Relaxed structures from a DFT study of randomly placed Ge atoms on Mo sites in Mo (Im-3m); 3.0 per 100 lattice sites

They can include metastable forms, forms that only their symmetry keeps from distorting, and reference structures, such as a clean host or a free molecule. Many lattices were held, and may come from another functional. Learned potentials proposed many of the starting structures, and made any amorphous part.

A periodic cell (6 Ge and 194 Mo atoms), relaxed in PBEsol with the lattice free:
200
Lattice="-3.117 -6.2363 -12.4756 3.1169 -12.4752 6.2393 -14.0443 -1.5617 4.6841" pbc="T T T"
Mo -4.69 -7.806 -10.911
Mo -6.253 -9.359 -9.355
Mo -3.124 -9.358 -9.352
Mo -3.11 -6.237 -9.36
Mo -6.241 -6.234 -9.348
Mo -1.567 -14.034 -7.795
Mo -7.802 -10.909 -7.773
Mo -4.683 -10.919 -7.801
Mo -1.553 -10.913 -7.815
Mo -14.053 -7.796 -7.776
Mo -10.914 -7.795 -7.798
Mo -7.803 -7.792 -7.798
Mo -4.689 -7.802 -7.798
Mo -1.562 -7.792 -7.79
Mo -4.685 -4.677 -7.793
Mo -9.38 -12.491 -6.25
Mo -12.49 -9.343 -6.255
Mo -6.235 -9.343 -6.253
Mo -6.243 -15.591 -6.233
Mo -3.123 -15.593 -6.237
Mo -12.484 -12.478 -6.218
Mo -6.23 -12.493 -6.242
Mo -3.114 -12.476 -6.228
Mo -15.609 -9.357 -6.217
Mo -3.124 -9.363 -6.234
Mo -9.386 -9.339 -6.249
Mo -12.485 -6.216 -6.232
Mo -9.366 -6.243 -6.238
Mo -6.255 -6.237 -6.232
Mo -3.127 -6.245 -6.236
Mo -7.795 -17.156 -4.695
Mo -1.553 -17.161 -4.678
Mo -4.674 -17.146 -4.676
Mo -14.041 -14.037 -4.667
Mo -10.924 -14.044 -4.68
Mo -7.801 -14.032 -4.67
Mo -4.678 -14.036 -4.68
Mo -1.548 -14.031 -4.671
Mo -14.029 -10.915 -4.671
Mo -10.897 -10.921 -4.667
Ge -7.808 -10.917 -4.677
Mo -4.707 -10.91 -4.663
Mo -1.574 -10.91 -4.68
Mo -14.036 -7.802 -4.676
Mo -10.921 -7.795 -4.681
Mo -7.797 -7.818 -4.67
Mo -4.672 -7.788 -4.678
Mo -1.559 -7.795 -4.67
Mo -7.797 -4.676 -4.676
Mo -4.681 -4.675 -4.669
Mo -1.557 -4.675 -4.688
Mo -9.371 -18.72 -3.12
Mo -6.231 -18.685 -3.112
Mo -12.489 -15.6 -3.121
Mo -9.368 -15.607 -3.092
Mo -6.246 -15.59 -3.117
Mo -3.129 -15.585 -3.112
Mo -0.001 -15.59 -3.118
Mo -12.482 -12.482 -3.11
Mo -9.377 -12.491 -3.105
Mo -6.231 -12.492 -3.099
Mo -3.123 -12.473 -3.113
Mo -0.007 -12.471 -3.119
Mo -12.485 -9.366 -3.134
Mo -3.115 -9.358 -3.116
Mo -9.378 -9.335 -3.099
Mo -6.227 -9.346 -3.104
Mo -15.603 -6.237 -3.122
Mo -12.483 -6.247 -3.095
Mo -9.368 -6.229 -3.123
Mo -6.252 -6.232 -3.107
Mo -3.127 -6.244 -3.115
Mo -6.242 -3.125 -3.118
Mo -3.124 -3.118 -3.114
Mo -14.038 -17.159 -1.556
Mo -10.931 -17.168 -1.572
Mo -7.785 -17.167 -1.571
Mo -4.686 -17.154 -1.559
Mo -14.037 -14.036 -1.552
Mo -10.927 -14.024 -1.573
Mo -7.786 -14.027 -1.563
Mo -4.681 -14.043 -1.561
Mo -1.568 -14.034 -1.555
Mo -14.04 -10.922 -1.555
Mo -10.921 -10.911 -1.55
Mo -7.803 -10.918 -1.588
Mo -1.55 -10.921 -1.564
Mo -14.038 -7.802 -1.568
Mo -10.912 -7.792 -1.558
Mo -4.682 -7.793 -1.567
Mo -1.572 -7.808 -1.555
Mo -14.031 -4.681 -1.554
Mo -10.912 -4.672 -1.556
Mo -7.801 -4.682 -1.556
Mo -4.676 -4.674 -1.552
Mo -1.542 -4.684 -1.556
Mo -1.552 -1.555 -1.559
Mo -4.677 -10.92 -1.524
Mo -7.8 -7.795 -1.542
Mo -12.484 -18.727 0.005
Mo -12.459 -15.602 0.011
Ge -9.358 -15.595 0.004
Mo -6.273 -15.602 0.002
Mo -3.134 -15.598 0.011
Mo 0.006 -15.593 0.004
Mo -12.489 -12.472 0.006
Mo -9.368 -12.499 0.008
Mo -6.259 -12.486 -0.005
Mo -3.113 -12.488 -0.012
Mo 0.005 -12.471 -0.005
Mo -12.482 -9.358 -0.003
Mo -9.368 -9.37 0.002
Mo 0 -9.353 0
Mo -6.268 -9.332 -0.008
Mo -3.112 -9.336 -0.012
Mo -0.018 -6.253 0.02
Mo -12.48 -6.234 0.035
Mo -9.362 -6.248 -0.008
Mo -6.246 -6.234 0.007
Mo -3.131 -6.23 0.01
Mo -9.372 -3.127 0.006
Mo -6.227 -3.122 -0.021
Mo -3.122 -3.119 0.007
Mo -0.022 -3.107 0.016
Mo -10.902 -7.815 1.546
Mo -14.057 -4.666 1.547
Mo -10.926 -4.683 1.537
Ge -7.755 -1.509 1.519
Mo -10.932 -17.176 1.575
Mo -7.783 -17.171 1.585
Mo -10.936 -14.019 1.576
Mo -7.787 -14.022 1.582
Mo -4.678 -14.007 1.572
Mo -1.552 -14.042 1.56
Mo 1.563 -14.034 1.565
Mo -14.039 -10.922 1.566
Mo -10.903 -10.914 1.563
Mo -7.777 -10.908 1.552
Ge -4.689 -10.912 1.564
Mo -1.587 -10.912 1.563
Mo 1.555 -10.922 1.557
Mo -14.056 -7.813 1.55
Mo -7.803 -7.783 1.57
Mo -4.683 -7.819 1.558
Mo -1.56 -7.786 1.562
Mo -7.798 -4.673 1.559
Mo -4.682 -4.697 1.58
Mo -1.571 -4.679 1.565
Mo -4.695 -1.562 1.551
Mo -12.492 -15.589 3.14
Mo -9.361 -15.593 3.102
Mo -6.243 -15.594 3.136
Mo -12.479 -12.46 3.123
Mo -9.361 -12.469 3.133
Mo -6.259 -12.486 3.131
Mo -3.114 -12.494 3.131
Mo 0.002 -12.482 3.117
Mo 0.01 -9.359 3.116
Mo -12.491 -9.338 3.121
Mo -9.37 -9.345 3.115
Mo -6.268 -9.339 3.14
Mo -3.109 -9.34 3.14
Ge -12.483 -6.242 3.126
Mo -9.391 -6.218 3.124
Mo -6.267 -6.234 3.12
Mo -3.135 -6.234 3.123
Mo -0.011 -6.242 3.129
Mo -12.463 -3.149 3.129
Mo -6.255 -3.12 3.118
Ge -9.405 -3.166 3.166
Mo -10.914 -14.036 4.685
Mo -7.795 -14.033 4.681
Mo -4.674 -14.03 4.701
Mo -1.553 -14.03 4.669
Mo -10.92 -10.922 4.679
Mo -7.801 -10.913 4.689
Mo -4.677 -10.9 4.65
Mo -1.554 -10.908 4.688
Mo 1.564 -10.919 4.68
Mo -10.902 -7.819 4.7
Mo -7.796 -7.805 4.688
Mo -4.686 -7.785 4.683
Mo -1.566 -7.796 4.678
Mo -10.937 -4.693 4.73
Mo -7.801 -4.703 4.702
Mo -14.041 -1.563 4.683
Mo -9.372 -15.593 6.227
Mo -9.364 -12.476 6.249
Mo -6.248 -12.459 6.22
Mo 0.004 -12.476 6.236
Mo -3.097 -12.443 6.216
Mo -12.486 -9.362 6.247
Mo -9.361 -9.361 6.239
Mo -12.493 -6.241 6.221
Mo -6.249 -9.353 6.256
Mo -10.914 -14.039 7.796
Mo -7.794 -14.027 7.796
Mo -10.907 -10.922 7.802
Mo -7.792 -10.919 7.803
Mo -9.367 -12.491 9.367

A periodic cell (6 Ge and 194 Mo atoms), relaxed in PBEsol with the lattice free:
200
Lattice="0.0114 -6.2394 -12.4781 -12.4763 -6.2306 3.1265 -6.2415 12.4778 -6.2329" pbc="T T T"
Mo -6.232 6.236 -18.684
Mo -7.801 4.661 -17.167
Mo -12.464 0.011 -15.58
Mo -9.351 0.006 -15.58
Mo -12.472 3.122 -15.588
Mo -9.352 3.114 -15.587
Mo -6.229 3.141 -15.594
Ge -6.23 6.234 -15.585
Mo -17.129 -1.571 -14.037
Mo -7.766 -1.552 -14.03
Ge -4.674 -1.557 -14.041
Mo -14.02 -1.55 -14.019
Mo -10.897 -1.549 -14.022
Mo -4.661 1.539 -14.034
Mo -17.139 1.585 -14.044
Mo -14.031 1.574 -14.023
Mo -10.911 1.561 -14.02
Mo -7.791 1.563 -14.01
Mo -10.918 4.68 -14.02
Mo -7.807 4.661 -14.013
Mo -15.569 -6.215 -12.474
Mo -15.583 -3.115 -12.463
Mo -12.475 -3.121 -12.472
Mo -9.355 -3.114 -12.47
Mo -6.239 -3.138 -12.464
Mo -3.09 -3.139 -12.468
Mo -15.612 0.003 -12.467
Mo -12.478 -0.003 -12.463
Mo -9.351 0.012 -12.475
Mo -6.243 0.009 -12.473
Mo -3.099 0.016 -12.461
Mo -15.585 3.128 -12.465
Mo -12.466 3.124 -12.463
Mo -9.347 3.124 -12.465
Mo -6.232 3.11 -12.474
Mo -9.357 6.241 -12.465
Mo -6.227 6.23 -12.486
Mo -14.053 -7.789 -10.908
Mo -10.923 -7.795 -10.918
Mo -7.785 -7.793 -10.919
Mo -4.668 -7.793 -10.914
Mo -14.024 -4.667 -10.926
Mo -10.919 -4.688 -10.931
Mo -7.775 -4.689 -10.934
Mo -4.669 -4.677 -10.912
Mo -1.567 -4.664 -10.931
Mo -17.13 -1.582 -10.882
Mo -14.028 -1.556 -10.909
Mo -7.782 -1.552 -10.932
Mo -4.662 -1.557 -10.948
Mo -10.928 -1.539 -10.928
Mo -17.135 1.582 -10.892
Mo -14.025 1.561 -10.888
Mo -10.91 1.561 -10.904
Mo -7.788 1.555 -10.899
Mo -4.668 1.567 -10.919
Mo -14.026 4.685 -10.905
Mo -10.903 4.672 -10.902
Mo -7.785 4.671 -10.911
Mo -4.672 4.674 -10.901
Mo -7.793 7.792 -10.903
Mo -12.459 -9.346 -9.356
Mo -12.472 -6.234 -9.357
Mo -9.351 -6.215 -9.352
Mo -6.211 -6.237 -9.361
Mo -3.083 -6.238 -9.358
Ge -9.35 -3.11 -9.359
Mo -6.254 -3.123 -9.358
Mo -3.131 -3.114 -9.357
Mo -9.348 -0.041 -9.369
Mo -6.199 -0.026 -9.381
Mo -3.103 -0.001 -9.357
Mo -6.215 3.123 -9.376
Mo -9.349 6.244 -9.351
Mo -6.239 6.234 -9.359
Mo -6.236 9.351 -9.351
Mo -9.347 -9.343 -9.349
Mo -15.576 -3.107 -9.349
Mo -12.45 -3.105 -9.35
Mo -15.574 0.008 -9.35
Mo -12.466 0.016 -9.348
Mo -18.708 3.128 -9.34
Mo -15.593 3.122 -9.35
Mo -12.483 3.127 -9.349
Mo -9.369 3.118 -9.35
Mo -12.466 6.24 -9.348
Mo -14.023 -7.789 -7.785
Mo -10.908 -7.787 -7.794
Mo -7.793 -7.79 -7.794
Mo -14.032 -4.678 -7.786
Mo -10.928 -4.683 -7.776
Mo -7.773 -4.676 -7.786
Mo -4.672 -4.68 -7.797
Mo -1.57 -4.665 -7.784
Mo -14.036 -1.561 -7.795
Mo -4.669 -1.568 -7.814
Mo -1.559 -1.556 -7.795
Mo -10.927 -1.54 -7.778
Mo -7.781 -1.528 -7.782
Ge -7.746 1.512 -7.844
Mo -17.151 1.564 -7.787
Mo -14.023 1.562 -7.762
Mo -10.901 1.564 -7.791
Mo -4.691 1.555 -7.798
Mo -17.152 4.685 -7.785
Mo -14.036 4.691 -7.787
Mo -10.93 4.697 -7.793
Mo -7.789 4.686 -7.795
Mo -4.677 4.675 -7.779
Mo -10.917 7.797 -7.793
Mo -7.781 7.795 -7.787
Mo -9.35 -3.109 -6.263
Mo -12.47 -9.371 -6.233
Mo -12.473 -6.238 -6.241
Mo -9.355 -6.235 -6.229
Mo -6.234 -6.229 -6.237
Mo -15.587 -3.116 -6.234
Mo -12.47 -3.112 -6.223
Mo -6.222 -3.117 -6.238
Mo -3.11 -3.115 -6.24
Mo -15.61 -0.012 -6.245
Mo -12.464 -0.007 -6.244
Mo -9.359 0.011 -6.234
Mo -6.219 -0.013 -6.228
Mo -3.117 0 -6.239
Mo -15.598 3.14 -6.243
Mo -12.444 3.135 -6.24
Mo -6.237 3.128 -6.238
Mo -3.128 3.119 -6.238
Ge -9.406 3.17 -6.178
Mo -15.596 6.245 -6.227
Mo -9.358 6.228 -6.225
Mo -6.244 6.238 -6.235
Mo -12.483 6.251 -6.229
Mo -9.356 9.349 -6.234
Mo -6.244 9.346 -6.236
Mo -10.91 -7.784 -4.671
Mo -14.048 -4.658 -4.668
Mo -10.919 -4.664 -4.67
Mo -7.798 -4.665 -4.677
Mo -4.671 -4.678 -4.68
Mo -10.911 -1.554 -4.677
Mo -7.799 -1.552 -4.676
Mo -1.559 -1.56 -4.676
Mo -14.03 -1.527 -4.673
Mo -4.684 -1.55 -4.681
Mo -17.133 1.565 -4.667
Ge -14.035 1.564 -4.664
Mo -10.955 1.564 -4.653
Mo -7.808 1.558 -4.674
Mo -4.678 1.569 -4.678
Mo -1.565 1.56 -4.678
Mo -17.16 4.689 -4.669
Mo -14.044 4.667 -4.662
Mo -7.798 4.699 -4.656
Mo -4.686 4.681 -4.655
Mo -14.045 7.794 -4.666
Mo -10.918 7.811 -4.665
Mo -7.797 7.799 -4.666
Mo -4.683 7.794 -4.675
Mo -10.944 4.715 -4.636
Mo -12.474 -6.23 -3.125
Mo -9.346 -6.239 -3.112
Mo -12.484 -3.113 -3.108
Mo -9.361 -3.111 -3.131
Mo -6.235 -3.114 -3.121
Mo -3.108 -3.12 -3.117
Mo -15.618 -0.007 -3.098
Mo -12.457 -0.007 -3.096
Mo -9.352 0.008 -3.116
Mo -6.247 0.003 -3.119
Mo -3.125 -0.001 -3.121
Mo -15.615 3.14 -3.088
Mo -12.47 3.143 -3.092
Mo -9.364 3.13 -3.114
Mo -6.263 3.105 -3.128
Mo -3.107 3.105 -3.137
Mo -15.593 6.249 -3.113
Mo -6.256 6.267 -3.128
Mo -10.921 -4.671 -1.553
Mo -7.796 -4.668 -1.555
Mo -14.046 -1.558 -1.553
Mo -4.67 -1.552 -1.556
Mo -1.556 -1.562 -1.559
Mo -10.921 -1.549 -1.564
Mo -7.799 -1.549 -1.563
Mo -14.037 1.569 -1.572
Mo -10.919 1.568 -1.551
Mo -7.802 1.563 -1.568
Mo -4.684 1.585 -1.557
Mo -1.558 1.556 -1.561
Mo -12.475 -6.231 0.017
Mo -12.475 -3.107 0.007
Mo -9.357 -3.116 0.011
Mo -6.233 -3.112 0.003
Mo -12.47 0.009 0.007
Mo -9.359 0.004 -0.004
Mo -6.244 0.001 -0.004
Mo -3.131 -0.005 -0.003
Mo -10.918 -4.668 1.563

A periodic cell (6 Ge and 194 Mo atoms), relaxed in PBEsol with the lattice free:
200
Lattice="0.0014 12.4749 6.2383 0.0016 6.2388 -12.4792 -15.5982 -0.0022 0.001" pbc="T T T"
Mo -12.479 6.241 -12.473
Mo -9.346 6.236 -12.478
Mo -14.041 7.796 -10.933
Mo -10.915 7.791 -10.928
Mo -7.793 7.788 -10.932
Mo -4.676 7.803 -10.922
Mo -1.559 7.816 -10.922
Mo -15.593 6.244 -9.359
Mo -12.472 6.237 -9.355
Mo -9.354 6.237 -9.364
Mo -6.241 6.224 -9.359
Mo -3.122 6.212 -9.359
Mo -3.118 9.34 -9.371
Mo -12.477 9.356 -9.355
Mo -9.354 9.357 -9.353
Mo -6.234 9.352 -9.355
Mo 0.001 9.358 -9.356
Mo -9.354 12.475 -9.358
Mo -15.582 12.464 -9.344
Mo -6.241 12.477 -9.344
Mo -3.134 12.462 -9.341
Mo -14.039 4.669 -7.792
Mo -10.932 4.687 -7.821
Mo -7.783 4.692 -7.809
Mo -4.688 4.691 -7.785
Mo -1.543 4.69 -7.787
Mo -14.035 7.793 -7.804
Mo -10.918 7.789 -7.807
Mo -7.798 7.796 -7.804
Mo -4.678 7.8 -7.799
Mo -1.559 7.796 -7.799
Mo -14.037 10.919 -7.806
Mo -10.918 10.912 -7.793
Mo -7.797 10.918 -7.807
Mo -4.676 10.916 -7.805
Mo -1.564 10.914 -7.793
Mo -14.032 14.037 -7.79
Mo -10.914 14.028 -7.788
Mo -7.796 14.038 -7.797
Mo -4.683 14.036 -7.8
Mo -1.555 14.039 -7.827
Mo -6.235 15.603 -6.256
Mo -3.135 3.117 -6.239
Mo -12.486 6.231 -6.235
Mo -9.346 6.21 -6.24
Mo -6.228 6.231 -6.24
Mo -3.119 6.244 -6.239
Mo -0.005 6.233 -6.241
Mo -9.355 9.34 -6.232
Mo -6.236 9.342 -6.235
Mo -12.472 9.353 -6.231
Mo -3.121 9.36 -6.239
Mo -0.006 9.353 -6.235
Mo -12.48 12.478 -6.24
Mo -9.357 12.473 -6.242
Mo -6.235 12.475 -6.21
Mo -3.117 12.474 -6.24
Mo -0.005 12.476 -6.232
Mo -12.476 15.592 -6.239
Mo -9.352 15.591 -6.226
Mo -3.118 15.595 -6.218
Mo 0.003 15.599 -6.247
Mo -14.04 4.677 -4.677
Mo -10.932 4.677 -4.665
Mo -7.778 4.693 -4.67
Mo -4.69 4.694 -4.688
Mo -1.542 4.699 -4.688
Mo -14.036 7.791 -4.671
Mo -10.914 7.799 -4.683
Mo -7.797 7.795 -4.674
Mo -4.679 7.794 -4.68
Mo -1.563 7.806 -4.664
Mo -14.043 10.914 -4.681
Mo -10.917 10.915 -4.659
Mo -7.814 10.899 -4.695
Mo -4.663 10.899 -4.696
Mo -1.56 10.915 -4.68
Mo -14.03 14.028 -4.676
Mo -10.918 14.031 -4.676
Mo -7.812 14.045 -4.695
Mo -4.677 14.036 -4.717
Mo -1.544 14.02 -4.71
Mo -14.031 17.147 -4.678
Mo -10.911 17.144 -4.696
Mo -7.799 17.148 -4.68
Mo -4.692 17.169 -4.695
Mo -1.541 17.174 -4.699
Mo -12.493 3.114 -3.12
Mo -9.34 3.115 -3.146
Mo -6.21 3.112 -3.122
Ge -3.116 3.119 -3.123
Mo -0.026 3.114 -3.118
Mo -15.595 6.232 -3.13
Mo -12.479 6.229 -3.117
Mo -9.357 6.238 -3.112
Mo -6.238 6.249 -3.125
Mo -3.122 6.207 -3.122
Mo -9.361 9.35 -3.118
Mo -12.479 9.353 -3.116
Mo -6.244 9.379 -3.109
Mo -3.116 9.352 -3.12
Mo 0.001 9.354 -3.119
Mo -12.46 12.478 -3.124
Mo -9.324 12.47 -3.126
Ge -6.245 12.482 -3.111
Mo -3.148 12.505 -3.116
Mo -0.008 12.471 -3.109
Mo -12.492 15.594 -3.127
Mo -9.341 15.594 -3.095
Mo -6.2 15.567 -3.127
Ge -3.112 15.595 -3.119
Mo -0.029 15.596 -3.125
Mo -4.696 1.545 -1.553
Mo -14.033 1.56 -1.571
Mo -10.917 1.567 -1.563
Mo -7.802 1.562 -1.567
Mo -14.034 4.68 -1.561
Mo -10.919 4.681 -1.559
Mo -7.799 4.68 -1.56
Mo -14.035 7.799 -1.555
Mo -10.916 7.793 -1.563
Mo -7.796 7.792 -1.558
Mo -4.681 7.805 -1.56
Mo -14.045 10.919 -1.563
Mo -1.559 10.922 -1.564
Mo -14.04 14.027 -1.559
Mo -10.935 14.023 -1.576
Mo -7.795 14.038 -1.56
Mo -1.541 1.545 -1.547
Mo -4.695 4.699 -1.548
Mo -1.546 4.696 -1.547
Mo -1.559 7.809 -1.531
Mo -10.925 10.911 -1.53
Mo -7.812 10.892 -1.547
Mo -4.661 10.904 -1.543
Mo -4.672 14.032 -1.529
Mo -1.541 14.019 -1.548
Mo -6.238 0.004 -0.004
Mo -0.002 0 -0.003
Mo -12.48 3.12 0
Mo -9.356 3.118 -0.015
Mo -6.236 3.122 0.006
Mo -3.119 3.117 -0.024
Mo 0.002 3.114 0.008
Mo -15.585 6.226 -0.012
Mo -12.477 6.232 -0.004
Mo -9.353 6.238 0.001
Mo -6.239 6.244 -0.003
Mo -3.135 6.23 -0.012
Mo -12.489 9.34 -0.013
Mo -15.59 9.374 -0.015
Mo -9.342 9.351 -0.014
Mo -6.236 9.36 0.005
Mo -3.137 9.373 -0.012
Mo -12.502 12.481 -0.015
Mo -9.338 12.508 -0.011
Mo -6.228 12.473 -0.027
Mo -3.118 12.47 0.002
Mo -0.007 12.478 0.003
Mo -15.58 15.587 -0.002
Mo -12.452 15.587 -0.007
Ge -9.354 15.581 -0.004
Mo -6.269 15.591 -0.003
Mo -4.691 14.021 1.547
Mo -1.544 14.008 1.544
Mo -14.038 4.674 1.553
Mo -10.919 4.69 1.559
Mo -7.794 4.676 1.553
Mo -4.682 4.677 1.561
Mo -1.561 4.702 1.564
Mo -14.07 7.795 1.568
Mo -10.935 7.825 1.565
Mo -7.783 7.796 1.563
Mo -4.653 7.801 1.561
Ge -1.566 7.801 1.564
Mo -14.006 10.925 1.561
Ge -10.913 10.919 1.558
Mo -7.824 10.92 1.565
Mo -4.699 10.924 1.56
Mo -1.549 10.894 1.554
Mo -14.039 14.04 1.551
Mo -10.928 13.994 1.572
Mo -7.782 14.029 1.569
Mo -12.474 6.234 3.118
Mo -12.491 9.337 3.133
Mo -9.34 9.338 3.132
Mo -15.586 9.368 3.132
Mo -6.238 9.358 3.119
Mo -3.136 9.392 3.148
Mo -12.495 12.481 3.134
Mo -9.342 12.484 3.134
Mo -6.236 12.468 3.102
Mo -3.124 12.505 3.114
Mo 0.001 12.473 3.118
Mo -10.92 10.917 4.648
Mo -14.047 10.914 4.684
Mo -7.787 10.918 4.686
Mo -4.675 10.91 4.678
Mo -1.558 10.922 4.677
Mo -3.118 12.471 6.234
